Simulation summary

crystal; space group; method; K0 [GPa]
tetragonal Au4CuMg2; I4/mmm; r²SCAN; 105
tetragonal Bi2MgPt2Ti; I-42d; r²SCAN; 109
cubic BaO3V; -; r2SCAN+U; 179
FeSc2TiO6; P1; r2SCAN+U; 182